Computed values

When cubic Cs2LiInCl6 [Fm-3m] is calculated with GW (G0W0@r²SCAN), the calculated smallest direct gap is 5.631 eV. We ran SevenNet-l3i5 (machine-learned potential) on rhombohedral Cu4GaGe3 [R3] (remark: without LO-TO splitting) and found that its highest zone-center phonon is 194 cm⁻¹. We ran r²SCAN on a two-dimensional structure of cadmium chloride (CdCl2) and found that its ionization energy is 8.38 eV. We ran rVV10 on tetragonal carbon diselenide (CSe2) [P42/mnm] (initial symmetry P42/mnm) and found that its bulk modulus is 8 GPa.